With DFT (r2SCAN), we obtain for hexagonal Zr₃CoAl₃Ge₂ in #189 an average QTAIM charge of Zr of 1.37 e, an average QTAIM charge of Co of -3.25 e, an average QTAIM charge of Al of 1.23 e and an average QTAIM charge of Ge of -2.28 e.

Calculations on Mg5PdGa4 in P4/mmm with DFT (r2SCAN) (remark: metallic, and in good metals electrons carry most of the heat) yield a B/G of 3.68, a vl of 4.19 km/s, a transverse sound velocity of 1.87 km/s, a mean sound velocity vm of 2.11 km/s, a Debye temperature TD of 240 K and a glass limit of κ_lat of 0.64 W/(m·K).

Calculations on VCoGa2 in P4/mmm with DFT (r2SCAN) yield a L* (CIELAB colour) of 76, a color coordinate a* of 1, a CIE 1976 b* coordinate of 8 and a chroma in the CIE L*a*b* colour space of 8.

With hybrid DFT (HSE06), we obtain for monoclinic C₁₂H₈FeN₄S₂ in #15 a calculated energy band gap of 2.45 eV.

With hybrid DFT (HSE06), we obtain for tetragonal Na₃AsS₄ in #114 a calculated smallest valence-to-conduction band separation at the same k-point of 2.70 eV and a calculated E_gap with SO coupling of 2.69 eV.

With hybrid DFT (HSE06), we obtain for triclinic PdScF₆ in #2 a calculated energy band gap of 2.79 eV.

Calculations on rhombohedral MgSiB in #160 with DFT (r2SCAN) yield an average QTAIM charge of Mg of 1.62 e, an average QTAIM charge of Si of 1.06 e and an average QTAIM charge of B of -2.69 e.

Calculations on rutile PtO₂ in #136 with DFT (r2SCAN) yield a bare Drude plasma energy of 1.86 eV, a lowest of the three principal unscreened plasma energies of 1.81 eV, a lowest plasmon frequency of 9.73 eV, an absorptance averaged over the solar spectrum in the opaque limit of 74 %, a fraction of daylight transmitted by a 10-nm-thick film of 61 % and a spectral width of the hyperbolic regime of 0.00 eV.

With DFT (r2SCAN), we obtain for orthorhombic Y₇Ni₂Se₂ in #44 a mean Ni spin magnetic moment including the spin polarization it induces of 0.05 μB.

Calculations on tetragonal La₂Rh₃PdAs₄ in #115 with DFT (r2SCAN) yield a Pd 4d orbital occupancy per atom of 9.2, a mean energy of the filled palladium 4d states measured from the Fermi level of -3.41 eV, an As 4s orbital occupancy per atom of 1.5, a mean energy of the filled arsenic 4s states measured from the Fermi level of -11.76 eV, an As 4p orbital occupancy per atom of 3.4 and a mean energy of the filled arsenic 4p states measured from the Fermi level of -4.04 eV.

With hybrid DFT (HSE06), we obtain for Cs3TiF7 in P4/mbm a calculated energy band gap of 5.18 eV.

With r²SCAN+U, we obtain for LiNbO3-type LiUO₃ a shear elastic modulus of 59.6 GPa, an elastic modulus of 147 GPa, a Poisson's ratio of 0.23, a ρ_calc of 7.60 g cm⁻³, a K of 91.9 GPa and a universal anisotropic index of 0.53.

Calculations on TaNi15Zn4 in P4/mmm with DFT (r2SCAN) yield an avg. Bader vol. (Ta) of 12.1 Å^3, an avg. Bader vol. (Ni) of 11.3 Å^3 and an avg. Bader vol. (Zn) of 10.5 Å^3.

With r²SCAN+rVV10, we obtain for CaIn2Sb2 in P63/mmc a calculated E_gap with SO coupling of 0.00 eV.

Calculations on monoclinic Rb₃NaAg₂Sb₂ in #6 with r²SCAN+rVV10 yield a Rb 4p orbital occupancy per atom of 6.0, a band center ε_4p − E_VBM of occupied Rb states of -11.79 eV, an Ag 4d orbital occupancy per atom of 9.9, a band center ε_4d − E_VBM of occupied Ag states of -3.92 eV, a Sb 5s orbital occupancy per atom of 1.7 and a band center ε_5s − E_VBM of occupied Sb states of -8.12 eV.

Calculations on trigonal KBaScF₆ in #163 with DFT (r2SCAN) yield a me* in the ab plane of 0.79 m0 and an effective mass of electrons along the crystallographic c axis of 0.64 m0.